* ordered Ga0.75Al0.25P0.25As0.75 (Pmm2), (001)-plane biaxial strain: +1.5%: DFT-PBEsol (remark: without LO-TO splitting) highest zone-center phonon 404 cm⁻¹